{"formula": "MoO2I2 on Si-terminated tetragonal MoSi2(112)", "xc": "rev-vdW-DF2", "remark": "this method missed its lab check; the surface itself rearranges; some starts fell apart, so it may be short-lived", "adsorption energy E_ads (negative = bound) [eV]": -3.28, "ΔE_form (ref. Mo(s), HI(g), H2O(g), H2(g)) [eV]": -3.86}
{"formula": "SiH2Br2 on Si-terminated C54-TiSi2(111)", "xc": "r2SCAN+rVV10//rev-vdW-DF2", "remark": "the same calculation in rev-vdW-DF2 missed its lab check; some starts fell apart, so it may be short-lived", "adsorption energy E_ads (negative = bound) [eV]": -0.59, "E_form (ref. HBr(g), SiH4(g), H2(g)) [eV]": -2.18}
{"formula": "HBr adsorbate on (2×1)-reconstructed diamond(100) terminated by one H per surface dimer atom", "case": "0.99 intact molecules per nm²", "xc": "ωB97M-V//r2SCAN+rVV10", "remark": "not checked against measurements", "adsorption energy (negative if bound) [eV]": -0.18}
{"formula": "HF adsorbed on dried amorphous SiO2, with strained, exposed Si and 1.4 free OH per nm²", "case": "coverage 0.69 per nm², intact", "xc": "ωB97M-V//r2SCAN+rVV10", "remark": "the same calculation in r2SCAN+rVV10 missed its lab check; one small patch, and a learned potential made the glass; the surface is metastable, as it has a lower form", "adsorption energy (negative if bound) [eV]": -0.69}
{"formula": "N2 on fluorinated wurtzite ZnO(10-10) with 11.9 F/nm²", "case": "0.75 intact molecules per nm²", "xc": "HSE06-D3//r2SCAN+rVV10", "remark": "not checked against measurements; the surface is metastable, as it has a lower form", "adsorption energy (negative if bound) [eV]": -0.17}
{"formula": "Cl(ads) on NiSi(111) with Ni/Si termination and 10.4 O(ads) per nm² already present", "case": "cell cross-section 1.16 nm^2", "xc": "optB88-vdW//rev-vdW-DF2", "remark": "the same calculation in rev-vdW-DF2 missed its lab check on clean surfaces; the surface itself rearranges; the layer rearranges into a lower form than its reference; an adsorbed state may be short-lived; the layer has a lower arrangement that the search missed; the search may have missed a lower arrangement of the layer; may include a further rebuilding of the surface", "adsorption energy E_ads (negative = bound) [eV]": -3.52, "ΔE_ads relative to the clean surface (positive = weaker adsorption) [eV]": 0.30}
{"formula": "PCl3 adsorbed on bare Si(100), with buckled dimers (p(2×2))", "case": "coverage 0.85 per nm², intact", "xc": "ωB97M-V//r2SCAN+rVV10", "remark": "the same calculation in r2SCAN+rVV10 missed its lab check; at best metastable, as a reacted form is lower in r2SCAN+rVV10", "adsorption energy (negative if bound) [eV]": -0.99}
{"formula": "Co(0001) with adsorbed HF and no other surface species or termination layer", "case": "1.19 intact molecules per nm²", "xc": "vdW-DF2", "remark": "the same calculation in r2SCAN+rVV10 missed its lab check", "adsorption energy (negative if bound) [eV]": -0.15}
{"formula": "AlCl3 on Mo(111)", "xc": "r2SCAN+rVV10//rev-vdW-DF2", "remark": "the same calculation in rev-vdW-DF2 missed its lab check", "adsorption energy E_ads (negative = bound) [eV]": -4.36, "formation energy, ΔE_form, using solid Al, HCl gas and H2 gas as references [eV]": -7.48}
{"formula": "SiMe3(OH) adsorbed on amorphous HfO2 with 6.7 OH per nm²", "case": "coverage 0.84 per nm², intact", "xc": "r2SCAN+rVV10", "remark": "not checked against measurements; one small patch, and a learned potential made the glass", "adsorption energy (negative if bound) [eV]": -1.32}
{"formula": "SiMe3(NHSiMe3) adsorbed on Ir(111), with a quarter layer of O in fcc hollows (2×2)", "case": "0.98 intact molecules per nm²", "xc": "vdW-DF2", "remark": "not checked against measurements", "adsorption energy (negative if bound) [eV]": -0.83}
{"formula": "(bis(trimethylsilyl)amido)diethylindium adsorbed on bare Cu(111)", "case": "0.67 intact molecules per nm²", "xc": "vdW-DF2", "remark": "the same calculation in r2SCAN+rVV10 missed its lab check", "adsorption energy (negative if bound) [eV]": -0.76}